When Na3CrCl6 [P-31c] is calculated with HSE06, the theoretical least direct gap is 4.35 eV.